compound & symmetry & system & functional & result \\
\hline
trigonal VNbCN & #156 & neutral H$_{\mathrm{i}}$ center, 36-atom supercell at -1.5% (0001) epitaxial strain & PBEsol & density of states within about 0.4 eV of the Fermi energy 0.444 states/eV per atom \\
Na3As-type sodium antimonide(0001) surface & - & film thickness 14.3 Å & PBE & surface energy γ 0.26 J m-2 \\